First-principles data

r2SCAN+rVV10 predicts that the band of the antisymmetric C-H stretch of CH2 bonded to two C (one mode per cell) at the reacting site after the step O-H* + Ru(EtCp)(dmpd) → O-Ru(EtCp)* + Hdmpd (dmpd = 2,4-dimethylpentadienyl) on (-111) facet of monoclinic HfO2 hydroxylated to 2.3 terminal and 2.3 bridging OH sites per nm² (slab model with a cell area of 1.3 nm²) (remark: the product may have lower forms) has a mean length of the bonds involved in the stretch of 1.096 Å and a Cartesian force constant of the bonded pair projected onto the bond axis of 29.0 eV/Å².

DLPNO-CCSD(T)/CBS//B3LYP-D4 plus ωB97M-V/SMD solvation gives the cleavage of the Si–Ge bond by aqueous F⁻ in the SiHF2-GeH3 cluster model of SiGe (3 additional explicit water molecules, 1 M etchant, associative mechanism) (remark: this method missed its lab check; the change with temperature is unreliable; ωB97M-V's barriers for Ge and SiGe are far above those from measured etch rates) a log10 of the pseudo-first-order Eyring rate constant per bond in s⁻¹ at 80 °C and 1 mol/L etchant of 5.9.

HSE06 predicts that the complex formed by a silicon-for-zirconium substitution and a germanium-for-zirconium substitution in m-zirconia (charge +1, spin 1/2, about C1 symmetry, nucleus: Zr with 7 O at 2.04 to 2.29 Å, 2.19 Å from the atom with the most spin) (remark: the isotropic part is numerically unsure by about 3 MHz; the isotropic part lacks core polarization) has an isotropic hyperfine parameter a for zirconium-91 of 6.33 MHz.

r2SCAN+rVV10 predicts that the initially bare rutile GeO2(110) surface at HBr coverage of 0.9 nm⁻² (in-plane supercell area: 1.07 nm2) (remark: sensitive to the slab's thickness) has an initial mean Bader charge of surface Ge later bonded to 1 added Br of 2.52 e, an avg. Bader partial charge, surface Ge carrying 1 added Br, after modification of 2.40 e, an average backbond length to O before the modification for surface Ge bound to 1 of the added Br (intact backbonds only) of 1.852 Å and a mean d(Ge–O) of intact back bonds, post-modification, surface Ge with 1 added Br of 1.920 Å.

DD-RSH-CAM gives a tin-for-zinc substitution in zinc blende ZnS [F-43m, cubic] (remark: a charge may not be stable) a zero-phonon line for hole capture in charge state +1 of 2.14 eV, a relaxation energy for hole capture in charge state +1 of 0.71 eV, an average phonon energy for hole capture in charge state +1 of 37 meV, a lower limit on the Huang–Rhys factor for hole capture by a center of charge +1 of 19.1, a classical barrier for nonradiative hole capture in charge state +1 of 0.73 eV and a peak photon energy emitted if hole capture by the +1 charge state is radiative of 1.44 eV.

HSE06 ΔSCF on r2SCAN+rVV10 geometries gives a surface O atom (bonded to 3 Zn, and to Zn of the adsorbate; level with the adsorbate-free surface's top heavy atom) beside the adsorbed product of the step O-ZnEt* + N2O → O-Zn(OEt)* + N2 (earlier: ZnEt2 binds at O-H and loses Et as C2H6) on hydroxylated wurtzite ZnO(0001), with 5.6 bridging OH per nm² (coverage 0.92 per nm²) (remark: its lab check passed, but had no case like this; the slab has an unscreened polarization field; the slab's own field lowers the top's lines by roughly 0.2 eV against the substrate's; the product may have lower forms) an O 1s core ionization energy (relative to the vacuum level of the surface with no adsorbate, calibrated using one experimental peak) of 532.62 eV and an oxygen 1s core-electron binding energy shift (ΔCEBE) from the same level in the substrate of -0.49 eV.

r2SCAN predicts that 4H-SiC (P63mc) with N on 0.781% of the Si sites (3.8×10²⁰ cm⁻³) (periodic array of neutral dopants, site beside 4 C (quasi-cubic), at the undoped r2SCAN lattice, site symmetry m, no spin-orbit coupling) (remark: not checked against measurements; another form is close in energy, and other methods may prefer it; other states lie between the host-like edges) has a theoretical dopant-induced band-gap change ΔEg between host-derived band edges of 0.012 eV.

transition-state theory with Eckart tunneling on ωB97M-V//ωB97X-D3(BJ) gives the gas-phase protolysis Nb(OH)2F3 + H2O → Nb(OH)3F2 + HF (remark: this method missed its lab check on rates; a lower saddle may exist) a common logarithm of the high-pressure limiting rate coefficient in cm³ molecule⁻¹ s⁻¹ at 100 °C of -15.4, a common logarithm of the high-pressure limiting rate coefficient in cm³ molecule⁻¹ s⁻¹ at 200 °C of -15.0, a common logarithm of the high-pressure limiting rate coefficient in cm³ molecule⁻¹ s⁻¹ at 300 °C of -14.7 and a common logarithm of the high-pressure limiting rate coefficient in cm³ molecule⁻¹ s⁻¹ at 400 °C of -14.4.

r2SCAN predicts that N on P's site next to a vacancy of P in zinc-blende GaP [F-43m] (charge -1) has a net Bader charge of one gallium atom located 5.7 Å from the centre of the defect of 0.79 e, a net Bader charge of one phosphorus atom located 5.8 Å from the centre of the defect of -0.80 e and a net Bader charge of one gallium atom located 6.4 Å from the centre of the defect of 0.79 e.

r2SCAN gives an In atom (bonded to 5 O and 1 H; to 6 O without the defect; 2.03 Å from the defect) at an O vacancy holding two H (charge +2; as one H on metal and a hydroxyl; the missing O was bonded to 4 In; nearest metals In at 2.1 Å, In at 2.3 Å, In at 2.5 Å, In at 2.6 Å and Ga at 3.3 Å) in amorphous oxide with a metal composition of In:Ga:Zn = 4:1:1 (remark: not checked against measurements; a learned potential made the glass; without the cell's charged background, about 0.2 eV higher per unit of positive charge; with the core hole its sign may differ) an In 1s binding energy shift in the initial-state approximation, relative to the In mean in the pristine film of 0.58 eV and an initial-state In 1s core-level shift (CLS) from the same atom's binding energy in the pristine structure of 0.38 eV.

LDA gives monoclinic P21/c HfO2 co-doped with Sr (6.25%) and Mo (6.25%) on the cation sublattice (cell and ions relaxed to zero stress, single Hf28Sr2Mo2O64 SQS cell) (remark: not checked against measurements) a tr(ε∞)/3 of 5.29.

r2SCAN+rVV10 predicts that the band of the antisymmetric C-H stretch of CH3 bonded to N (2 modes per cell) at the reacting site after the step SiMe3* → SiMe2* + Me* (earlier: SiMe3(NMe2) dissociates at its bond to NMe2) on bare Ir(111) (1.0 nm² cell) (remark: the product may have lower forms) has a mean length of the bonds involved in the stretch of 1.096 Å and a Cartesian force constant of the bonded pair projected onto the bond axis of 29.0 eV/Å².

r2SCAN predicts that calcium diffusing by the vacancy mechanism in ruthenium aluminide (RuAl) [Pm-3m, cubic] (at a Ru lattice site with a paired Ru vacancy, rich limits bounded by the pure elements or by spontaneously forming vacancies, no competing compounds included) (remark: this method missed its lab check; an upper bound; diffusion in real samples may be far faster) has a diffusion activation energy at the equilibrium vacancy concentration under Ru-rich conditions of 3.63 eV and a diffusion activation energy at the equilibrium vacancy concentration under Al-rich conditions of 2.20 eV.

RPBE + dilute-defect thermodynamics gives an added Al atom in CuAl [C2/m, monoclinic] (on the Cu sublattice, displacing the host Cu, monoclinic cell with β = 125°) (remark: not checked against measurements) an effective energy of formation of the defect at low temperature, stoichiometric crystal of 0.81 eV.

r2SCAN gives titanium nitride (TiN) [Fm-3m, cubic] (fully relaxed (111)[1-10] shear deformation) (remark: past the first instability in r2SCAN) a ΔV/V0 at shear strain γ = 21% of 3.6 %, a ΔV/V0 at shear strain γ = 24.5% of 5.0 % and a ΔV/V0 at shear strain γ = 28% of 6.5 %.

ωB97X-D3(BJ) gives the gas-phase silyl-transfer TS leading from the reactants IrCl3 and SiH2Cl2 to the products Ir(SiHCl2)Cl2 and HCl (triplet PES, step 2/2) an imaginary frequency magnitude of 692 cm^-1, a d(Ir–H) of the additional bond between the reactants of 1.62 Å, a Mayer bond index of the additional Ir–H bond joining the two reactants of 0.54, a net charge of the first reactant fragment from Hirshfeld population analysis of -0.12 e and a net spin population on the first reactant fragment of 1.96.